Calculated properties

| Compound | Space group | Method | ⟨d⟩ from the Mn site to its 7 NNs [Å] |
|---|---|---|---|
| PtMnFe<sub>2</sub>B<sub>4</sub> | Pm | PBEsol | 2.155 |